Task: estimate the DFT (r2SCAN) result for the (10-13) facet of hexagonal Mo2Tc2C3 (space group P-6m2).
Answer: specific surface energy 3.34 J/m2

Task: estimate the r2SCAN+rVV10 result for the (001) surface of CsAl6O2N5 (space group I-42m).
Answer: specific surface energy 0.11 J/m2

Task: estimate the DFT (r2SCAN) result for the (110) facet of half-Heusler HfIrAs.
Answer: specific surface energy 1.85 J/m2

Q: What does DFT (r2SCAN) give for the (031) facet of orthorhombic ZrWMn (space group Imma)?
A: The specific surface energy is 2.48 J/m2.

Q: What does r2SCAN+U give for the (201) surface of Ge2MoO6 (space group P42/mnm)?
A: The specific surface energy is 1.19 J/m2.

Task: estimate the DFT (r2SCAN) result for the (001) surface of Mo5PtGe2 (space group I4/mcm).
Answer: specific surface energy 2.13 J/m2

Task: estimate the r2SCAN+rVV10 result for the (100) facet of triclinic In2Ga3AlAs6 (space group P1).
Answer: specific surface energy 0.71 J/m2

Task: estimate the DFT (r2SCAN) result for the (100) facet of tetragonal Sr2GaNbO6 (space group I4/m) (another cut).
Answer: specific surface energy 1.35 J/m2

Task: estimate the DFT (r2SCAN) result for the (150) facet of monoclinic Cu4BeSi2S7 (space group Cc) (remark: may be polar).
Answer: specific surface energy 0.54 J/m2

Q: What does DFT (r2SCAN) give for the (10-11) surface of ThNi5 (space group P6/mmm)?
A: The specific surface energy is 2.19 J/m2.

Q: What does DFT (r2SCAN) give for the (01-12) facet of rhombohedral W7Mo (space group R-3m)?
A: The specific surface energy is 3.46 J/m2.

Q: What does DFT (r2SCAN) give for the (0001) facet of hexagonal Ru3Ir (space group P6_3/mmc)?
A: The specific surface energy is 2.83 J/m2.

Task: estimate the r2SCAN+rVV10 result for the (110) facet of cubic Sr3B2N4 (space group Pm-3m) (remark: may be polar).
Answer: specific surface energy 1.38 J/m2

Task: estimate the r2SCAN+rVV10 result for the (012) surface of SrZnO2 (space group Pnma).
Answer: specific surface energy 1.30 J/m2

Task: estimate the r2SCAN+rVV10 result for the (103) surface of La3GeTe2 (space group Fddd).
Answer: specific surface energy 0.69 J/m2

Task: estimate the DFT (r2SCAN) result for the (02-21) facet of trigonal Hf8N (space group P-3m1).
Answer: specific surface energy 2.04 J/m2

Q: What does r2SCAN+U give for the (110) facet of monoclinic GeMoO4 (space group P2_1/c)?
A: The specific surface energy is 1.39 J/m2.

Q: What does DFT (r2SCAN) give for the (010) surface of Ag7RhP8N16 (space group P2)?
A: The specific surface energy is 1.25 J/m2.

Q: What does DFT (r2SCAN) give for the (10-17) facet of rhombohedral AlCrO3 (space group R-3)?
A: The specific surface energy is 2.11 J/m2.

Task: estimate the DFT (r2SCAN) result for the (021) surface of La2Mo3O12 (space group C2/c).
Answer: specific surface energy 0.54 J/m2

Q: What does DFT (r2SCAN) give for the (101) facet of tetragonal Pt4Al (space group I4/m)?
A: The specific surface energy is 1.76 J/m2.

Task: estimate the DFT (r2SCAN) result for the (2-1-11) surface of CaBi2O6 (space group P-31m).
Answer: specific surface energy 0.85 J/m2

Task: estimate the DFT (r2SCAN) result for the (110) facet of cubic Ge23RuN32 (space group P-43m) (remark: may be polar).
Answer: specific surface energy 2.35 J/m2

Q: What does DFT (r2SCAN) give for the (0001) surface of Ca2Ag17 (space group R-3m)?
A: The specific surface energy is 0.88 J/m2.

Q: What does r2SCAN+rVV10 give for the (201) facet of tetragonal Mg5Bi2Te2 (space group P-4m2)?
A: The specific surface energy is 0.56 J/m2.

Q: What does DFT (r2SCAN) give for the (210) facet of tetragonal Al8F25 (space group P-42m) (remark: may be polar)?
A: The specific surface energy is 0.90 J/m2.

Q: What does DFT (r2SCAN) give for the (01-12) surface of Zr4SiCN4 (space group R3m)?
A: The specific surface energy is 2.19 J/m2.

Q: What does DFT (r2SCAN) give for the (10-12) surface of CaO (space group P63/mmc)?
A: The specific surface energy is 1.18 J/m2.
Experiment gives CaO (Fm-3m) a mean surface energy of 1.31 J/m² (296 K, total surface energy, heat of solution).

Q: What does DFT (r2SCAN) give for the (20-21) facet of hexagonal HgScHf2N2 (space group P6_3/mmc)?
A: The specific surface energy is 1.73 J/m2.

Q: What does DFT (r2SCAN) give for the (10-1) surface of Tb5ZrN6 (space group C2/m)?
A: The specific surface energy is 1.19 J/m2.

Q: What does DFT (r2SCAN) give for the (10-1) facet of monoclinic Ni16Ge14BAs (space group Pm) (no spin)?
A: The specific surface energy is 1.38 J/m2.

Q: What does DFT (r2SCAN) give for the (111) surface of Ni3Pd13 (space group Amm2)?
A: The specific surface energy is 1.52 J/m2.